Calculated properties

| Formula | Space group | Method | Result |
|---|---|---|---|
| Pd₄SnTe₅ | C2/m | r²SCAN+rVV10 | states at Fermi level with spin-orbit coupling 0.46 per eV per atom |
| InSc₂Sn₃ | I4₁/amd | r²SCAN | states at Fermi level with spin-orbit coupling 0.42 per eV per atom |
| As₄Hf₃NiPd₃ | Pm | r²SCAN | states at Fermi level with spin-orbit coupling 0.10 per eV per atom |
| Ca₄Pd₃Sb₈ | P-4m2 | r²SCAN+rVV10 | states at Fermi level with spin-orbit coupling 0.51 per eV per atom |
| La2Pd3AuAs4 | P-4m2 | r²SCAN | states at Fermi level with spin-orbit coupling 0.35 per eV per atom |
| Cu₂IrNi | C2/m | r²SCAN | states at Fermi level with spin-orbit coupling 0.74 per eV per atom; cohesive energy with spin-orbit coupling 4.64 eV/atom |
| Ca₃Cu₂Sn₄ | C2/m | r²SCAN | states at Fermi level with spin-orbit coupling 0.35 per eV per atom |
| Hf₅Ru₆Zn | Immm | r²SCAN | states at Fermi level with spin-orbit coupling 0.41 per eV per atom; cohesive energy with spin-orbit coupling 6.42 eV/atom |